PrAs (space group Fm$\bar{3}$m, No. 225)
functional: r2SCAN+rVV10
bulk modulus B$_{0}$: 75 GPa